Al3BN4 (010) (#8) by r2SCAN+rVV10 => surface energy γ 2.1 J m-2